Simulation summary

* SrLu2S4 (Pnma): HSE06 calculated Eg (direct) 2.71 eV, calculated energy gap including spin-orbit interaction 2.70 eV
* CsPuHCl6 (P1): HSE06 calculated Eg (direct) 2.74 eV
* potassium hexabromoiridate(IV) (C2/m): HSE06 calculated Eg (direct) 0.94 eV
* cubic double perovskite Sr2YIrO6: HSE06 calculated Eg (direct) 1.29 eV
* MgCrP2O7 (P-1): HSE06 calculated Eg (direct) 4.48 eV
* Tl3Bi3TiS8 (R-3m): r²SCAN+rVV10 calculated Eg (direct) 1.13 eV, calculated energy gap including spin-orbit interaction 0.63 eV
* Y6RuO12 (R-3): HSE06 calculated Eg (direct) 1.13 eV
* K3PuCl6 (R-3): HSE06 calculated Eg (direct) 3.67 eV
* zinc manganite (I4_1/amd): r²SCAN+U calculated Eg (direct) 1.56 eV [observed: band gap 1.7 eV (spinel, p-type)]
* Rb2Se5 (P212121): HSE06 calculated Eg (direct) 1.69 eV, calculated energy gap including spin-orbit interaction 1.61 eV
* C19H20O4 (P1): HSE06 calculated Eg (direct) 5.01 eV, calculated energy gap including spin-orbit interaction 4.98 eV
* C16H16O3 (P-1): HSE06 calculated Eg (direct) 4.52 eV, calculated energy gap including spin-orbit interaction 4.49 eV